Computed values

* ZrRhPdAu [Pmmm]: r2SCAN meta-GGA G 88.2 GPa, modulus of elasticity 230 GPa, Poisson's ratio (μ) 0.31, ρ 12.7 g/cc, incompressibility K 197 GPa, universal elastic anisotropy index 0.32